Task: estimate the PBEsol result for a neutral Al interstitial in Ga5AlSb6 [P3m1] (36-atom cell) (remark: doubtful).
Answer: cell spin magnetic moment 0.002 Bohr magnetons and largest atomic spin magnetic moment 0.000 Bohr magnetons